DFT results

DFT (PBEsol) predicts that interstitial W in zinc-blende GeSi (F-43m) (ordered model, neutral) (remark: from a small supercell, whose images affect the defect strongly) has a W-Si bond length (4 nearest Si atoms) of 2.46 Å and a W-Ge bond length (6 nearest Ge atoms) of 2.82 Å.
rev-vdW-DF2 gives the cyclic adsorbate cyclo[C(C)CHCHCHCH] on a Rh(211) slab (remark: this method missed its lab check) an energy of formation from CH4(g) and H2(g) of 5.15 eV.
optB88-vdW on rev-vdW-DF2 geometries gives an ordered monolayer of the amine C6H7N (R-NH2 → RNH2*, R = phenyl) on bare anatase TiO2(101) (remark: this kind of calculation missed its lab check) a grafting density giving the lowest per-molecule energy (of 2.58, 3.45 and 5.17) of 2.58 molecules/nm².
hybrid DFT (HSE06) predicts that Al0.75Sc0.25N:P (wurtzite, 8.33% of anion sites substituted) (zero pressure, one Al36Sc12P4N44 SQS) (remark: not checked against measurements) has a unit-cell parameter a of 3.291 Å and a cell length c of 5.036 Å.